Calculated properties

We ran DLPNO-CCSD(T)/CBS//B3LYP-D4 plus ωB97M-V/SMD solvation on the aqueous reaction with reactants Si(NH₂)(OSiH₃)₃ and H₂O and products Si(OH)(NH₂)(OSiH₃)₂ and SiH₃(OH) (undissociated molecules at 1 mol/L in pure water, no explicit solvent) (remark: checked against only a few measurements) and found that its Gibbs energy of reaction at 25 °C is 6.8 kJ/mol. When the gas-phase dissociative electron attachment e⁻ + 4-ClC6H4NH2 → C6H5ClN (SMILES [NH]c1ccc(Cl)cc1) + H⁻ (parent molecule: 4-chloroaniline) is calculated with PBE0-D3(BJ)//ωB97X-D3(BJ) (remark: not checked against measurements), the thermochemical threshold energy at 0 K is 3.17 eV. When the gas-phase ion-pair formation e⁻ + CuCp(NH3) → CuCp⁻ + NH3⁺ + e⁻ is calculated with B2GP-PLYP-D3(BJ)//ωB97X-D3(BJ) (remark: not checked against measurements; a structure keeps a stray imaginary mode), the thermochemical threshold energy at 0 K is 10.77 eV. We ran rev-vdW-DF2 on the reaction Ru(Cp)* + H* → Ru* + CpH* on Al-terminated RuAl(100) (remark: this method puts whole depositions too far uphill) and found that its reaction energy (each species adsorbed separately) is 1.43 eV. When the band of the antisymmetric Ge-Si stretch of SiH2 bonded to two Ge (one mode per cell) at the reacting site after the step SiH2(g) → SiH2* (at the two atoms of one dimer (bare Ge and bare Ge)) on Si(001)-2×1 surface without adsorbates (2.4 nm² cell) is calculated with r²SCAN+rVV10 (remark: not checked against measurements; this method's intensities are noisy on Si and Ge, and weak ones by twofold or more; the product may have lower forms; less sure, as it couples to atoms that were held), the infrared intensity (per cell, field normal to the surface) is 0.1 km/mol. When the reaction chain-C6* → 2 CCC* on Si-terminated CoSi2(111) (chain-C6: a chain of bare carbon atoms) is calculated with RPBE//rev-vdW-DF2 (remark: the surface itself rearranges; a much lower path may exist), the activation barrier from the adsorbed reactant is 2.10 eV. We ran r²SCAN+rVV10 on Sn-doped rutile TiO₂ (1 Sn replacing Ti in 8 formula units) ((001) film at +2% biaxial strain, space group P1, the ideal rutile cell's axes a ≤ b) (remark: not checked against measurements) and found that its lattice constant a is 4.702 Å, its lattice constant b is 4.702 Å, its lattice constant c is 2.950 Å, its volume per formula unit is 32.61 Å³ and its largest deviation of a cell angle from 90° is 0.1 degrees. We ran ωB97M-V//r²SCAN+rVV10 on the reaction toluidine → toluidine* (which only swaps a proton with the surface; toluidine = p-toluidine) on amorphous HfO₂ with 6.7 OH/nm² (1.19 nm² cell) (remark: r2SCAN+rVV10 missed its lab check on barriers; one patch of a glass that a learned potential made; the step only swaps a proton, and leaves the molecule whole) and found that its activation barrier (from the adsorbed state) is 1.27 eV and its transition-state energy (relative to the separated reactants) is -0.39 eV. We ran r²SCAN+rVV10 on a lone CH₄ molecule on a substrate-free, pristine SiO₂ sheet with the hexagonal bilayer structure (in its physisorption well) and found that its calculated gap between the filled and empty levels at Γ (in a periodic sheet of 84 atoms) is 6.10 eV. We ran ωB97M-V//ωB97X-D3(BJ) on the gas-phase ion-pair formation e⁻ + Al(SiMe3)Cl → Al(SiMe3)⁺ + Cl⁻ + e⁻ (remark: not checked against measurements) and found that its thermochemical threshold energy at 0 K is 6.86 eV. When the reaction O-H* + HfCl4 → O-HfCl3* + HCl at a full inhibitor layer of bis(dimethylamino)dimethylsilane (bound by SiMe2(NMe2)2 + H* → SiC4H12N* + C2H7N; 2.3 per nm²), less one molecule per cell, on m-ZrO₂(1̄11) hydroxylated with 4.5 bridging OH nm⁻² (1.33 nm² cell, gas at 10 Pa) is calculated with transition-state theory on HSE06-D3(BJ)//r²SCAN+rVV10 (remark: not checked against measurements; with estimated vibrations), the log10 of the net rate per site in s⁻¹, ignoring competing reactions (150 °C) is 0.2, the log10 of the net rate per site in s⁻¹, ignoring competing reactions (250 °C) is 2.7 and the log10 of the net rate per site in s⁻¹, ignoring competing reactions (350 °C) is 3.9. We ran ωB97X-D3(BJ) on the reactant complex of the gas-phase oxidative addition MoCp2 + Si2H6 → Mo(SiH3)2Cp2 (triplet) and found that its Si-Si distance (bond that the reaction breaks) is 2.33 Å, its Si-Si Mayer bond order (bond that the reaction breaks) is 0.94, its Mo-Si distance (shorter bond that the reaction forms) is 4.32 Å, its Mo-Si Mayer bond order (shorter bond that the reaction forms) is 0.00, its Mo-Si distance (longer bond that the reaction forms) is 4.35 Å and its Mo-Si Mayer bond order (longer bond that the reaction forms) is 0.00. We ran RPBE//r²SCAN+rVV10 on the reaction C6H6N* + H2 → aniline + H* at a full inhibitor layer of aniline (bound by aniline → C6H6N* + ½ H2; 2.6 per nm²) on clean Mo(110) (1.54 nm² cell) (remark: r2SCAN+rVV10 missed its lab check on layers' densities and losses; a higher saddle may lie on the way) and found that its activation barrier (from the adsorbed state) is 1.48 eV and its transition-state energy (relative to the separated reactants) is 1.50 eV. We ran optB88-vdW//rev-vdW-DF2 on cyclo[CH₂CHCHCHCHCH](ads) on TiN(100), N/Ti-terminated (remark: the same calculation in rev-vdW-DF2 missed its lab check) and found that its formation energy (against CH4(g) and H2(g)) is 5.54 eV. When the gas-phase reaction between MoO₂Br₂ and SiH₄ yielding the addition product MoO(SiH₃)(OH)Br₂ is calculated with transition-state theory with Eckart tunneling on ωB97M-V//ωB97X-D3(BJ) (remark: not checked against measurements; may be far slower at low pressure), the log10 of the reaction probability per collision (100 °C, high-pressure limit) is -28.0, the log10 of the reaction probability per collision (200 °C, high-pressure limit) is -23.1, the log10 of the reaction probability per collision (300 °C, high-pressure limit) is -19.8 and the log10 of the reaction probability per collision (400 °C, high-pressure limit) is -17.4. When the reaction CH2CHC(O)CHCCHC* + O* → CHCHC(O)CHCCHC* + OH* on Ru(0001) is calculated with optB88-vdW//rev-vdW-DF2 (remark: the same calculation in rev-vdW-DF2 missed its lab check), the activation barrier from the separately adsorbed reactants is 1.66 eV. We ran LAK on Cu₈BaAs₄ (space group I4/m) (r2SCAN structure) and found that its mean Fermi velocity is 4.97 ×10⁵ m/s. When silicon diffusion by exchange with a vacancy in TaN (space group P6̄m2) (on Ta's site, paired with a vacancy of Ta) is calculated with optB86b-vdW on r²SCAN geometries (remark: not checked against measurements; a structure wasn't relaxed in its final electronic state; activation energies built on it missed their lab check), the migration barrier (within the (001) plane) is 3.69 eV, the upper bound on the migration barrier (in all three dimensions) is 4.72 eV and the top of the highest hop in which the guest moves (above the lowest guest-vacancy pair) is 3.69 eV. When the gas-phase ion-pair formation e⁻ + RuCl2(CO)2 → RuCl2(CO)⁻ + CO⁺ + e⁻ is calculated with ωB97M-V//ωB97X-D3(BJ) (remark: not checked against measurements), the thermochemical threshold energy at 0 K is 12.46 eV. When an α-PbO₂-type (TiO₂)_8 cell with 2 Ti → Te (one quasi-random cell, stress-free) is calculated with LDA (remark: the same calculation in r2SCAN+rVV10 missed its lab check; these methods wrongly put other TiO2 phases below rutile; the α-PbO2-type cell's phonons weren't tested), the energy relative to the rutile phase is -47.2 meV per formula unit. When the ScSi(130) surface (space group Cmcm) (outer planes as cut: Sc/Sc/Si/Si at depths of 0.0/0.4/0.8/2.1 Å, axes: 4.0 × 9.9 × 3.7 Å) is calculated with optB88-vdW//rev-vdW-DF2 (remark: not checked against measurements), the work function is 3.6 eV. We ran HSE06 ΔSCF on a Si atom (bonded to 1 O at 1.65 Å, 1 Br at 2.24 Å and 2 Si at 2.29 to 2.31 Å; bonded to the added Br; 0.8 Å into the Si from the Si/SiO2 interface at the channel's upper face) at a Si dangling bond (backed by two Si and one O) with added Br (charge 0; 0.2 Å into the Si from the Si/SiO2 interface at the channel's upper face) in a stack of HfO2/SiO2 on Si(001) (remark: atoms' shifts narrowly missed their lab check; one small model of the interface; the frozen core made Si's shifts 12% too large in test molecules) and found that its core-level Si 2p binding-energy shift (relative to the same atom without the defect) is 0.65 eV. We ran LAK on Zn₅Ca (space group P6/mmm) (remark: not checked against measurements) and found that its Fermi surface area summed over both spins is 25.2 Å⁻², its mean Fermi velocity is 9.85 ×10⁵ m/s and its density of states at the Fermi level is 0.299 states/(eV atom). We ran PBEsol on CsCu4S3 (space group P4/mmm) (r2SCAN structure) and found that its mean Fermi velocity is 2.52 ×10⁵ m/s.